Rh(CH2CHCH2)2* dissociation into Rh(CH2CHCH2)* and CH2CHCH2* on Rh(211)
functional: optB88-vdW//rev-vdW-DF2
remark: this method puts whole depositions too far uphill
reaction energy with each species adsorbed separately: -0.57 eV

(2×2)-O_fcc/Ir(111) at θ_O = 0.25, surface O atom (bonded to Ir, and to Si of the adsorbate; 0.8 Å above the adsorbate-free surface's top heavy atom) beside reacted SiH2 (split into SiH (on Ir and O) and H (on Ir)), coverage 0.98 per nm²
functional: PBEsol ΔSCF on r2SCAN+rVV10 geometries
remark: its lab check passed, but had no case like this; other products may be lower
binding energy E_b of the oxygen 1s level with respect to the Fermi energy after calibration to one experimental line: 529.26 eV

amorphous indium gallium zinc oxide with an atomic ratio of In:Ga:Zn = 3:1:1, O atom (bonded to 3 In and 1 Zn; 3.17 Å from the defect) at an O vacancy holding one H (charge -1; as H on metal; the missing O was bonded to 3 In and 1 Ga; nearest metals Ga at 1.7 Å, In at 2.4 Å, In at 2.6 Å, In at 2.9 Å and In at 3.4 Å)
functional: LAK on r2SCAN geometries
remark: such values missed their lab check; a learned potential made the glass; it may ionize in a larger cell; metals trap two of the electrons, and in HSE06 such forms are almost never as stable as charge +1; includes a lasting rearrangement of the glass
¹⁷O quadrupole coupling constant (C_Q): 1.35 MHz

amorphous In2O3, O atom (bonded to 3 In at 2.05 to 2.25 Å), defect-free, quenched sample 4
functional: HSE06 on r2SCAN geometries
remark: such values missed their lab check; a learned potential made the glass
¹⁷O quadrupole coupling constant (C_Q): 4.18 MHz

hexagonal La2O3 (space group P-3m1), interstitial H next to interstitial H, charge +2, on the O site with 4 La at 2.37 to 2.45 Å, atom: O with 1 H at 0.99 Å, 6 La at 2.64 to 3.05 Å and 1 O at 2.68 Å, 1.0 Å from the defect
functional: r2SCAN ΔSCF
remark: such values missed their lab check
ΔE_B(O 1s) relative to the same site in the perfect lattice: 2.60 eV
ΔE_B(O 1s) relative to the perfect-crystal O site average: 2.34 eV
O 1s initial-state CLS vs. the equivalent site in defect-free bulk: 1.67 eV
final-state term of the O 1s CLS (referenced to the equivalent site in the defect-free bulk): 0.93 eV

YAG (Al5Y3O12), Ge replacing Y
functional: G0W0 from r2SCAN + r2SCAN relaxation energies
remark: the host's gap may be too narrow; not converged with the cell's size; not checked against measurements
trap level E_t − E_v (+1/−1): 3.67 eV

Al (space group Fm-3m), As_Al at the (111) CTB, relative to its site in the bulk
functional: RPBE on rescaled r2SCAN geometries (VASP)
remark: not checked against measurements
site energy at 0.0 Å from the fault center (hexagonal stacking): -0.065 eV
relative energy of the site with local cubic stacking at a distance of 2.3 Å from the middle of the fault: -0.039 eV

diamond (C), defect pair of a monovacancy and an interstitial H atom, charge -1, spin 1, about C3v symmetry, nucleus: C with 4 C at 1.54 to 1.55 Å, 2.44 Å from the atom with the most spin, mean of 6 alike
functional: r2SCAN on HSE06 geometries
spin density integrated over the atom's Voronoi cell: 0.032 electrons

Al(N(CH3)2)(CH3)2* on Al-terminated Al3Ta(110)
functional: r2SCAN+rVV10//rev-vdW-DF2
remark: the same calculation in rev-vdW-DF2 missed its lab check; some starts fell apart, so it may be short-lived
surface binding energy of the adsorbate, E_b (negative if bound): -2.19 eV
formation energy w.r.t. Al(s) + CH4(g) + NH3(g) + H2(g): 1.02 eV

Al-doped wurtzite ZnO with Al on 8.33% of cation sites and charge-compensating vacancies on 4.17% of cation sites, stress-free, one quasi-random Zn42Al4O48 cell
functional: r2SCAN+rVV10
remark: the same calculation in HSE06 missed its lab check
theoretical energy gap (counting any defect levels): 1.22 eV

gaseous CF3CF2CO
functional: ωB97M-V//ωB97X-D3(BJ)
remark: not checked against measurements
adiabatic ionization energy: 8.50 eV

amorphous HfO2 with 6.7 OH per nm², reaction OH* + imidazole → N2C3H3* + H2O, 1.19 nm² cell
functional: r2SCAN+rVV10
remark: one patch of a glass that a learned potential made
H–O separation at the saddle point for the bond that forms: 1.20 Å
Hf–N separation at the saddle point for the bond that forms: 2.41 Å
d_TS(N–H) of the bond cleaved in the reaction: 1.32 Å
lower bound on the magnitude of the imaginary vibrational frequency at the transition state: 697 cm⁻¹

amorphous InGaZnO4 (cooled at 270 K/ps), O atom (bonded to 1 In and 3 Zn; 3.07 Å from the defect) at an O vacancy holding two H (charge +2; as one H on metal and a hydroxyl; the missing O was bonded to 2 In and 1 Ga; nearest metals Ga at 1.8 Å, In at 2.4 Å, Zn at 2.9 Å, In at 3.0 Å and In at 3.7 Å)
functional: r²SCAN
remark: such values missed their lab check; a learned potential made the glass
¹⁷O quadrupole coupling constant (C_Q): 3.01 MHz
EFG asymmetry parameter η: 0.48

amorphous In-Ga-Zn oxide (In:Ga:Zn = 3:1:2), H atom (neighbours Zn at 1.69 Å (which has 3 O), Zn at 1.96 Å (4 O); nearest O at 2.34 and 2.52 Å) with the most spin in its sphere at an O vacancy holding two H (charge +1; as two H on metals; the missing O was bonded to 2 In, 1 Ga and 1 Zn; nearest metals In at 2.1 Å, In at 2.1 Å, Ga at 2.3 Å, Zn at 2.8 Å and Ga at 3.3 Å)
functional: LAK on r2SCAN geometries
remark: a learned potential made the glass; this form is never the stable one in HSE06
spin-up minus spin-down s-electron count in the atomic PAW sphere: 0.210 electrons

a free-standing (001) film of 6 cation layers cut from polar orthorhombic (Pca21) ZrO2, polar axis c, with 1 × (3 O replaced by 2 N) on each face per 27 Å² cell, faces named by its polarization as cut
functional: r2SCAN+rVV10
remark: not checked against measurements; the film left that phase as it relaxed, and what it became depends on the search
average bond length of 4-fold coordinated N at the positive polar surface: 2.17 Å
average Bader charge on N atoms bonded to 4 cations at the positively polarized surface: -1.73 e
average bond length of 2-fold coordinated O at the positive polar surface: 2.05 Å
average Bader charge on O atoms bonded to 2 cations at the positively polarized surface: -1.30 e
average bond length of 3-fold coordinated O at the positive polar surface: 2.09 Å
average Bader charge on O atoms bonded to 3 cations at the positively polarized surface: -1.32 e

acetylacetonate (acac) adlayer on Al/Co-terminated CoAl(110), 1.6 nm² cell, acac: acetylacetonate
functional: r2SCAN+rVV10//rev-vdW-DF2
remark: not checked against measurements; the energy of spin polarization is rev-vdW-DF2's; the slab's lower magnetic state isn't used
mean energy of formation per adspecies at a surface density of 3.1 nm⁻², relative to CH4(g), H2O(g) and H2(g): 4.28 eV

AlN:Ca,Si (8.33 and 8.33 cat%, respectively), layered hexagonal structure with the layers fixed flat, clamped to the wurtzite phase's (0001) plane at -1% biaxial strain, one quasi-random Al40Ca4Si4N48 cell
functional: LDA
remark: not checked against measurements
energy above the wurtzite film: 509.3 meV per formula unit

an extra La atom in phosphosilicate glass with one P to eight Si, charge +1, Fermi level at mid-gap, mean over cells' lowest sites
functional: DD-PBE0 on r2SCAN geometries
remark: not checked against measurements; the glass is a bond-switching model
solution energy relative to a free lanthanum atom: -7.26 eV

reaction SiBr2Cl* → SiBr2* + Cl* on Si-terminated ZrSi2(021) (axes c < a < b)
functional: optB88-vdW//rev-vdW-DF2
remark: the same calculation in rev-vdW-DF2 missed its lab check; the saddle has no imaginary mode on a rigid slab; the surface itself rearranges
barrier height from the adsorbed reactant to the transition state: 0.55 eV

La-doped rocksalt Al0.83Sc0.17N with 8.33% of the cation sites substituted, stress-free, one quasi-random Al36Sc8La4N48 cell
functional: PBEsol
remark: not checked against measurements
a: 4.279 Å

amorphous InGaO_x (In/Ga = 1/2), Ga atom (bonded to 4 O and 1 H; to 4 O without the defect; 1.94 Å from the defect) at interstitial H (charge -1; as H on metal; nearest metals In at 1.8 Å, Ga at 1.9 Å, Ga at 3.2 Å, In at 3.3 Å and Ga at 3.7 Å)
functional: r²SCAN
remark: such values missed their lab check; a learned potential made the glass; usually not the lowest form at this charge
C_Q (e²qQ/h) of ⁷¹Ga: 12.0 MHz
EFG asymmetry parameter η: 0.26

GaAs (F-43m) with Ge on 3.12% of the Ga sites (6.9×10²⁰ cm⁻³), periodic array of neutral dopants, at the undoped r2SCAN lattice, no spin-orbit coupling
functional: r²SCAN
remark: not checked against measurements; one dopant per cell can't show mixed charge states
number of free electrons donated by each dopant atom: 1

one Pd atom on free-standing graphene with a four-atom hole (one C and its three neighbours) whose 6 rim atoms each carry one H
functional: HSE06+rVV10 on r2SCAN+rVV10 geometries
remark: the same calculation in r2SCAN+rVV10 missed its lab check
binding energy at the most stable site, relative to the free atom (positive = bound): 1.84 eV
E_TS (through-sheet penetration, free atom = 0): -1.30 eV
energy of the lowest-energy site referenced to the adatom on the pristine sheet: -0.65 eV
ΔE_TS for passing through the sheet (ref. adatom on pristine sheet): -0.12 eV

pristine Cu(111), 1,2,4-triazole adsorbed, 0.88 nm² cell
functional: rev-vdW-DF2//r2SCAN+rVV10
remark: this method missed its lab check on desorption
molecular ΔE_ads (negative for binding): -0.75 eV

amorphous SiO2 with 4.1 OH per nm², reaction [C2H3O2]* + Hf(NMe2)4 → NMe2* + [C2H3O2]Hf(NMe2)3 (Hf(NMe2)4 = tetrakis(dimethylamido)hafnium) at a full inhibitor layer of acetic acid (bound by AcOH + OH* → C2H3O2* + H2O; 3.4 per nm²), 1.45 nm² cell
functional: HSE06-D3(BJ)//r2SCAN+rVV10
remark: not checked against measurements; from a constrained structure, not a true saddle; one patch of a glass that a learned potential made; the slab has a lower form
energy of the transition state with respect to the separated reactants: -0.78 eV
reaction barrier from the adsorbed state: 0.19 eV

a-Al2O3 with an OH site density of 7.2 sites/nm², reaction O-[C4H12NSi]* + AlMe2(OiPr) → O-AlMe(OiPr)* + [C4H12NSi]Me (AlMe2(OiPr) = isopropoxodimethylaluminium) at a full inhibitor layer of bis(dimethylamino)dimethylsilane (bound by SiMe2(NMe2)2 + H* → SiC4H12N* + C2H7N; 1.8 per nm²), 1.11 nm² cell
functional: r2SCAN+rVV10
remark: one patch of a glass that a learned potential made; the slab has a lower form
Bader partial charge on the reacting O atom in the transition-state structure: -1.70 e
Bader partial charge on the reacting Si atom in the transition-state structure: 3.03 e
Bader partial charge on the reacting Al atom in the transition-state structure: 2.50 e
Bader partial charge on the reacting C atom in the transition-state structure: -0.67 e

rock salt TiN (space group Fm-3m), Cl replacing N
functional: PBEsol
remark: not checked against measurements
change in defect formation energy at -1.5% volumetric strain under hydrostatic deformation: 318 meV
change in defect formation energy at +1.5% volumetric strain under hydrostatic deformation: -314 meV
formation energy relative to the unstrained crystal at -2% biaxial strain in the (001) plane: 719 meV
formation energy relative to the unstrained crystal at +2% biaxial strain in the (001) plane: -634 meV
strain-induced shift in formation energy, uniaxial stress along [100], ε = -1%: 147 meV
strain-induced shift in formation energy, uniaxial stress along [100], ε = +1%: -133 meV

SiH2Cl adsorbed on Si-terminated tetragonal MoSi2(112) precovered with 19.4 Mo per nm², 1.24 nm² cell
functional: rev-vdW-DF2
remark: this method missed its lab check on clean surfaces; an adsorbed state may be short-lived
E_form (ref. SiH4(g), HCl(g), H2(g)): -3.24 eV

amorphous indium gallium zinc oxide with an atomic ratio of In:Ga:Zn = 4:1:1, O atom (bonded to 2 In, 1 Ga and 1 Zn at 2.05 to 2.23 Å), defect-free, quenched sample 4
functional: HSE06 on r2SCAN geometries
remark: such values missed their lab check; a learned potential made the glass
¹⁷O quadrupole coupling constant (C_Q): 1.72 MHz

SiFCH3(ads) on Si-terminated TiSi2(111), C54 phase
functional: optB88-vdW//rev-vdW-DF2
remark: the same calculation in rev-vdW-DF2 missed its lab check
formation energy with CH4(g), SiH4(g), HF(g) and H2(g) as reference species: -1.40 eV

gas-phase dissociative ionization e⁻ + IrCp2 → IrCp⁺ + Cp + 2 e⁻
functional: PBE0-D3(BJ)//ωB97X-D3(BJ)
remark: not checked against measurements
thermodynamic threshold (T = 0 K): 11.00 eV

gaseous RuMeF3⁻, quartet, anion of: trifluoro(methyl)ruthenium
functional: B2GP-PLYP-D3(BJ)//ωB97X-D3(BJ)
relative electronic energy of the doublet state (quartet = 0): 0.62 eV